Compound  Space group  Method  Remark  Bulk modulus divided by modulus of rigidity  Longitudinal sound velocity v<sub>L</sub> [km s⁻¹]  Transverse acoustic velocity [km s⁻¹]  Average acoustic velocity [km s⁻¹]  Debye temp. [K]  Minimum lattice thermal conductivity κ<sub>min</sub> [W/m-K]
Ta6Mo5Fe  Immm  DFT-r2SCAN  metallic, and in good metals electrons carry most of the heat  2.49  5.03  2.57  2.88  339  0.88